formula	system	theory	remark	initial-state contribution to the O 1s binding energy shift from the average over O atoms in the defect-free film [eV]	O 1s binding energy shift in the initial-state approximation, relative to the same atom without the defect [eV]
reduced-density amorphous InGaZnO₄ (ρ = 5.24 g cm⁻³)	O atom (bonded to 1 In, 1 Ga and 1 Zn; 2.00 Å from the defect) at interstitial H (charge +1; as a hydroxyl; nearest metals Ga at 2.3 Å, Zn at 2.5 Å, In at 2.6 Å, Ga at 2.8 Å and Zn at 3.4 Å)	r2SCAN meta-GGA	not checked against measurements; a learned potential made the glass; includes a lasting rearrangement of the glass; without the cell's charged background, about 0.2 eV higher per unit of positive charge; with the core hole its sign may differ	0.04	0.18